[OFR2] Hf2Si (dihafnium silicide) (I4/mcm), +3% strain along the [100] axis, no transverse cell relaxation: mean density of states in a window of roughly ±0.2 eV centred on E_F = 0.400 states/eV per atom, strain energy per atom = 12.87 meV/atom, applied uniaxial stress (σ > 0 for tension) = 7.580 GPa
[DFT (PBEsol)] B2 ZnLu (Pm-3m), biaxially strained by -1.6% in the (001) plane: mean density of states in a window of roughly ±0.2 eV centred on E_F = 0.863 states/eV per atom, average electron speed at the Fermi level = 3.822 10⁵ m/s, strain energy per atom = 2.967 meV/atom, avg. in-plane stress (+ = tension) = -1.621 GPa
[DFT (PBEsol)] CuMn4Hf5 (P4/mmm), [110] axis strained uniaxially by +1.2% (remark: doubtful): mean density of states in a window of roughly ±0.2 eV centred on E_F = 1.061 states/eV per atom, largest local magnetic moment (spin contribution) = 0.911 Bohr magnetons, strain energy per atom = 0.929 meV/atom
[LAK] antiperovskite InSc3N, at 3 GPa: mean density of states in a window of roughly ±0.2 eV centred on E_F = 0.493 states/eV per atom
[GFN1-xTB (tight binding)] ZrSe3 (zirconium triselenide) (Cmcm), biaxially strained by -1% in the (010) plane (remark: doubtful: it relaxed to a cell whose proportions differ from the given one's by over 8%): mean density of states in a window of roughly ±0.2 eV centred on E_F = 0.524 states/eV per atom, strain energy per atom = -1.306 meV/atom, avg. in-plane stress (+ = tension) = -0.330 GPa
[AM05] SnPd2Ag3 (C2): mean density of states in a window of roughly ±0.2 eV centred on E_F = 0.355 states/eV per atom
[hybrid DFT (HSE06)] BiIn2Te (R-3m): mean density of states in a window of roughly ±0.2 eV centred on E_F = 0.301 states/eV per atom, average electron speed at the Fermi level = 11.64 10⁵ m/s
[hybrid DFT (HSE06)] BaAu2AlSn (P4/nmm): mean density of states in a window of roughly ±0.2 eV centred on E_F = 0.378 states/eV per atom
[DFT (PBEsol)] In4BaAs2 (C2/m): mean density of states in a window of roughly ±0.2 eV centred on E_F = 0.414 states/eV per atom
[DFT (PBEsol)] Ru2RhNi2Al5 (R-3m): mean density of states in a window of roughly ±0.2 eV centred on E_F = 0.368 states/eV per atom
[LDA (VWN)] CdSbP (R3m): mean density of states in a window of roughly ±0.2 eV centred on E_F = 0.367 states/eV per atom, average electron speed at the Fermi level = 8.575 10⁵ m/s
[DFT (PBEsol)] Co3Ba2O5 (Immm): mean density of states in a window of roughly ±0.2 eV centred on E_F = 0.651 states/eV per atom, near-E_F spin polarization = -51.05 %, largest local magnetic moment (spin contribution) = 2.161 Bohr magnetons